1. Cu2PdSc2, slab cut parallel to the (110) plane, about 12 Å thick (on the ordered crystal's own axes), with Ag for the outermost Cu: PBEsol E_vac − EF 4.05 eV
2. UOS [P4/nmm], (100)-oriented surface, 5.6 Å film: PBEsol (remark: doubtful) E_vac − EF 4.27 eV
3. ZrTiSi [I4/mmm], (001) surface, 14.7 Å film: HSE12s E_vac − EF 3.33 eV
4. MoAl4 [I4/m], (100) surface, 6.5 Å film: PBEsol E_vac − EF 4.58 eV